Calculated properties

Calculations on an As-for-S substitution (4-fold site) in a sheet of HfS3 (hafnium sulfide) (8.33% As doping) with HSE (remark: doubtful) yield a total spin moment per cell of 0.111 μB and a maximum local spin moment of 0.030 μB.

Calculations on a neutral Y vacancy (site 1 of 2) in Y2ScAlN4 (yttrium scandium aluminum nitride) in P2/m (32-atom supercell) with GGA-PBE (remark: doubtful: the moment doesn't fit the electron count, so bands are partly filled on this k-mesh) yield a total spin moment per cell of 0.633 μB and a maximum local spin moment of 0.095 μB.

Calculations on a Se-for-Br substitution in K2BrI in P4/mmm (sublattice concentration 1/8) with GGA-PBE yield a total spin moment per cell of 1 μB and a maximum local spin moment of 0.314 μB.

Calculations on Cd substituting for In (site 1 of 6) in In6PAs3Sb2 in P3m1 (1 in 18) with HSE (remark: doubtful) yield a total spin moment per cell of 0.005 μB and a maximum local spin moment of 0.001 μB.

With GGA-PBE, we obtain for S substituting for P in RbPb2PBr2 in P-6m2 (1 in 4) (remark: doubtful) a total spin moment per cell of 0.319 μB and a maximum local spin moment of 0.014 μB.

With DFT-LDA, we obtain for a Zr-for-Bi substitution in CuBiSCl2 in Cmcm (16.7% Zr doping) (remark: doubtful: the moment doesn't fit the electron count, so bands are partly filled on this k-mesh) a total spin moment per cell of 0.671 μB and a maximum local spin moment of 0.583 μB.

With GGA-PBE, we obtain for a Pb-for-Ga substitution in GaAlO3 (gallium aluminum oxide) in R32 (sublattice concentration 1/8) a total spin moment per cell of 0.926 μB and a maximum local spin moment of 0.244 μB.

With DFT-LDA, we obtain for a neutral Bi vacancy (next to 3 S and 3 Te) in BiSbSTe2 in P1 (30-atom supercell) (remark: doubtful) a total spin moment per cell of 0.000 μB and a maximum local spin moment of 0.000 μB.

With GGA-PBEsol, we obtain for a S-for-Cl substitution in orthorhombic CaCl2 in Pnnm (12.5% S doping) a total spin moment per cell of 1 μB and a maximum local spin moment of 0.490 μB.

Calculations on a Ti-for-Nb substitution in fergusonite YNbO4 (sublattice concentration 1/4) with GGA-PBEsol (remark: doubtful: the moment doesn't fit the electron count, so bands are partly filled on this k-mesh) yield a total spin moment per cell of 0.875 μB and a maximum local spin moment of 0.124 μB.

Calculations on Sb substituting for Se in MoSSe in P-6m2 (under +2% of biaxial strain in the (0001) plane, 1 in 8) with r2SCAN+rVV10 (remark: doubtful) yield a total spin moment per cell of 0.917 μB.

With GGA-PBEsol, we obtain for a neutral Ga-on-Ca antisite defect in CaGa2S4 (calcium gallium sulfide) in Cccm (28-atom supercell) a total spin moment per cell of 0.906 μB and a maximum local spin moment of 0.212 μB.